Computed values

We ran HSE06-D3(BJ)//r²SCAN+rVV10 on the reaction O-SiMe3* + MoO2Cl2 → O-MoO2Cl* + SiMe3Cl (inhibitor's displacement; following O-H* + SiMe3(NMe2) → O-SiMe3* + HNMe2; the grafted Si is bonded to one O of the surface) on SiO2(101) surface (α-cristobalite) bearing 4.9 OH/nm² as single silanols (surface supercell of 1.63 nm²) (remark: not checked against measurements) and found that its adsorption energy before reaction (negative if bound) is -0.77 eV, its reaction energy (from the separated reactants to the separated products) is 0.15 eV, its reaction energy (from the separated reactants to the adsorbed products, before desorption) is -0.45 eV and its desorption energy of the gaseous product is 0.60 eV.